Ba3Bi2(PO4)4 in C2/c, O vacancy, site 8f at 0.07 0.32 0.4; r2SCAN with HSE06 band edges (remark: further charges may be stable); transition level above valence band (+2/0): 3.08 eV; transition level below conduction band (+2/0): 2.45 eV
orthorhombic LaMg₂NbN₄ in Pmn2₁, Co_Mg, at the chemical potential limit most favorable to the defect; r2SCAN with HSE06 band edges; formation energy with Fermi level in mid gap: 1.62 eV
orthorhombic MgBeO₂ in Pna2₁, Beᵢ, at the chemical potential limit most favorable to the defect; r2SCAN with HSE06 band edges (remark: further charges may be stable); formation energy with Fermi level in mid gap: 0.74 eV
hexagonal BaGeTeO₆ in P-6c2, Ge_Te, at the chemical potential limit most favorable to the defect; r2SCAN with HSE06 band edges; formation energy with Fermi level in mid gap: 2.61 eV